Calculated properties

* ordered ZnS0.5Se0.5 (Pmm2, no. 25), Te(S) defect (site 1 of 3), sublattice concentration 1/6: PET-MAD-S 1.6+D3(BJ) (machine-learned potential) substitution energy 1.2 eV
* (100)-oriented LaCoGeN surface (P4/nmm, no. 129), film thickness 7.6 Å: r2SCAN electronic density of states near the Fermi level (within about 0.2 eV) 0.370 states/eV per atom
* Ba2IrO4 (I4/mmm), (001) surface, 6.6 Å film: LDA (remark: doubtful: it includes the strain energy of another functional's geometry) surface energy per unit area 0.6 J m-2
* zinc-blende BeS (F-43m, no. 216), Bi(Be) defect, 12.5% Bi doping: LDA (remark: doubtful) net spin magnetization integrated over the cell 0.000 Bohr magnetons, largest on-site spin moment 0.000 Bohr magnetons
* (11-20)-oriented Rb2YScS4 surface (P-3m1, no. 164), film thickness 3.9 Å: PBEsol ionization energy 5.2 eV
* rhombohedral KNbO3 (R3m), Sc substituting for Nb, 1 in 7: r2SCAN (remark: doubtful) net spin magnetization integrated over the cell 2 Bohr magnetons
* BaCrP2O7 (P-1), Au substituting for Cr, 1 in 4: PBEsol+DMFT long-time d-shell moment in the paramagnet (maximum over sites) 3.940 Bohr magnetons, largest equal-time local magnetic moment of any d shell 3.979 Bohr magnetons
* CdHg3Zn2S6 (P3m1), Mg substituting for Zn (site 2 of 2), 1 in 6: PET-OMAD-S (machine-learned potential) substitution energy -1.4 eV
* Ba2TlNbO6 (I4/m, no. 87), Mg(Tl) defect, sublattice concentration 1/4: HSE06 (remark: doubtful: the cell isn't fully relaxed) calculated widest band gap in the vicinity of the Fermi level 3.314 eV, calculated E_LUMO − E_HOMO 0.000 eV, net spin magnetization integrated over the cell 1 Bohr magnetons, largest on-site spin moment 0.073 Bohr magnetons
* Sn3Bi12S19Cl2 (Cm, no. 8), closely spaced impurity pair: MS0 (remark: doubtful: it includes the strain energy of another functional's geometry) pair association energy (negative favors association) 0.127 eV
* KMgAuSe2 (P2/c): HISS+SOC calculated widest band gap in the vicinity of the Fermi level 3.248 eV, calculated E_LUMO − E_HOMO 3.248 eV
* ordered ReS0.5SeTe0.5 (P-1, no. 2): PET-OMat-S+D3(BJ) (machine-learned potential) shear modulus (VRH average) 35.63 GPa, VRH-averaged elastic modulus E 89.19 GPa, Poisson's ratio (Voigt–Reuss–Hill average) 0.252
* As2O3 (C2, no. 5): LDA electron band mass 1.34 m₀
* (100)-oriented CaIrNiP2 surface (I-4m2, no. 119), film thickness 7.9 Å: r2SCAN electronic density of states near the Fermi level (within about 0.2 eV) 0.408 states/eV per atom
* (100)-oriented Y2GaSi2 surface (Immm, no. 71), film thickness 8.0 Å: HSE06 workfunction 3.6 eV
* Zr6RuTeSe (P-6, no. 174): PBEsol electronic density of states near the Fermi level (within about 0.4 eV) 0.806 states/eV per atom, shear modulus (VRH average) 58.26 GPa, VRH-averaged elastic modulus E 151.9 GPa, highest Γ-point phonon frequency of the simulation cell 230.9 1/cm, mixing enthalpy with respect to P-62m Zr6RuTe2 and P-62m Zr6RuSe2 -1.011 meV per atom, Poisson's ratio (Voigt–Reuss–Hill average) 0.304
* Cs2LiMnH6 (P-3, no. 147), neutral He(i) defect, 30-atom simulation cell: PBEsol+SOC net spin magnetization integrated over the cell 6 Bohr magnetons, largest on-site spin moment 2.051 Bohr magnetons, largest magnitude of the atomic orbital moment μL 0.015 Bohr magnetons
* Rb2AgNbS4 (Fddd), (010) surface, 13.5 Å film: HSE06 surface energy per unit area 0.2 J m-2
* Ca2Cu3AlGe4 (P-4m2, no. 115), neutral Cu(Ge) defect (site 1 of 3), 30-atom simulation cell: r2SCAN+D3(BJ)+SOC electronic density of states near the Fermi level (within about 0.4 eV) 0.263 states/eV per atom
* ZrPdSn (P6_3/mmc, no. 194): PBEsol C33 182.1 GPa, C44 51.57 GPa, Poisson's ratio (Voigt–Reuss–Hill average) 0.318, longitudinal acoustic velocity (polycrystalline average) 4.820 km s⁻¹, transverse sound velocity vt of the polycrystalline aggregate 2.491 km s⁻¹, θD from the mean sound velocity 312.4 K
* (11-20)-oriented ordered Zr0.5Ti0.5As surface (P-3m1, no. 164), film thickness 3.7 Å: r2SCAN (remark: doubtful) workfunction 4.8 eV
* (10-10)-oriented Sc3RhGa3Si2 surface (P-62m, no. 189), film thickness 5.7 Å: PBEsol electronic density of states near the Fermi level (within about 0.2 eV) 0.543 states/eV per atom
* CoCu2Al4 (C2/m), (100) surface, 12.5 Å film: HISS calculated band gap Eg 0.0 eV
* Ru2Ir2CuAl3 (R-3m), (11-20) surface, 4.2 Å film: HSE06 workfunction 4.9 eV